| crystal | symmetry | theory | result |
|---|---|---|---|
| Sb2S3 | R-3m | r²SCAN+D4 | energy of exfoliation 15.2 meV/Å²; E_exf (no vdW term) 3.61 meV/Å² |
| wurtzite beryllium monoxide | No. 186 | HSE06 with spin-orbit coupling where it matters, over all directions | me* 0.59 m₀ |
| Ag3MnF7 | No. 8 | hybrid DFT (HSE06) | calculated Eg^dir 2.49 eV; calculated energy gap including spin-orbit interaction 2.40 eV |
| B2 ScAg(110) surface | - | RPBE | S adsorption energy (RPBE) -2.706 eV |